First-principles data

Crystal  Symmetry  System  Functional  Lattice thermal conductivity along the a axis [W/m-K]  Lattice thermal conductivity along [010] [W/m-K]  Lattice thermal conductivity along [001] [W/m-K]
TiLa2CaO6  No. 14  at T = 300 K  r2SCAN  3.1  2.6  3.1
MgI2O6  No. 4  at T = 600 K  r2SCAN  1.7  0.95  1.6
Ru2SrO6  No. 162  at T = 300 K  r2SCAN  8.7  8.7  3.9
Mn2FeCr3O8  R-3m  at 300 K  r2SCAN+U  26  26  26